formula  symmetry  system  method  remark  result
cubic In<sub>4</sub>Sb<sub>3</sub>As  No. 215  -  GGA-PBE  doubtful  frequency of the highest optical mode at Γ in the computed cell 176.0 1/cm
trigonal Ga<sub>2</sub>PAs  No. 156  -  PET-OMat-S (machine-learned potential)  -  frequency of the highest optical mode at Γ in the computed cell 340.7 1/cm
rock-salt yttrium nitride  -  -  GGA-PBEsol  -  frequency of the highest optical mode at Γ in the computed cell 442.4 1/cm
tetragonal NaLiGa<sub>2</sub>Te<sub>4</sub> (sodium lithium gallium telluride)  No. 82  -  r²SCAN  -  frequency of the highest optical mode at Γ in the computed cell 254.0 1/cm
Hf<sub>2</sub>S<sub>2</sub>TeSe  -  free-standing 2D crystal  GGA-PBEsol  -  frequency of the highest optical mode at Γ in the computed cell 302.8 1/cm
cubic Hg<sub>4</sub>TeSe<sub>3</sub>  No. 215  -  r2SCAN+D3(BJ)-ATM  -  frequency of the highest optical mode at Γ in the computed cell 162.0 1/cm; mixing energy relative to HgTe and HgSe in the F-43m structure 8.453 meV atom⁻¹
tetragonal AlGaSb<sub>2</sub> (aluminum gallium antimonide)  No. 115  -  MACE-MPA-0 (machine-learned potential)  -  frequency of the highest optical mode at Γ in the computed cell 285.4 1/cm; mixing energy relative to GaSb and AlSb in the F-43m structure -4.209 meV atom⁻¹
Si3C5  P-43m  -  MACE-MPA-0 (machine-learned potential)  -  frequency of the highest optical mode at Γ in the computed cell 721.0 1/cm; ΔE<sub>mix</sub> vs. Fd-3m C and Fd-3m Si 174.1 meV atom⁻¹
YAl3P4  Cm  -  MACE-MPA-0 (machine-learned potential)  -  frequency of the highest optical mode at Γ in the computed cell 391.7 1/cm
cubic MgZn<sub>3</sub>O<sub>4</sub> (magnesium zinc oxide)  No. 215  -  PET-MAD-S 1.6 (machine-learned potential)  -  frequency of the highest optical mode at Γ in the computed cell 545.1 1/cm; mixing energy relative to ZnO and MgO in the F-43m structure -4.195 meV atom⁻¹
tetragonal La<sub>2</sub>Li<sub>2</sub>KCs<sub>3</sub>Cl<sub>12</sub>  No. 115  -  PET-OMat-S (machine-learned potential)  -  frequency of the highest optical mode at Γ in the computed cell 267.4 1/cm; mixing energy relative to Cs<sub>2</sub>LiLaCl<sub>6</sub> and K<sub>2</sub>LiLaCl<sub>6</sub> in the Fm-3m structure 0.480 meV atom⁻¹
tetragonal WCrO<sub>6</sub> (tungsten chromium oxide)  No. 103  -  SevenNet-l3i5 (machine-learned potential)  -  frequency of the highest optical mode at Γ in the computed cell 1153 1/cm